* Bi2Ni2Co6Sn11Te11 (P-1): r2SCAN bulk elastic modulus 76 GPa
* NaInS2(10-14) surface (R-3m), against: water: r²SCAN+rVV10 semi-local DFT ionization potential (IP) 5.73 eV, electron affinity χ from a semilocal functional 3.37 eV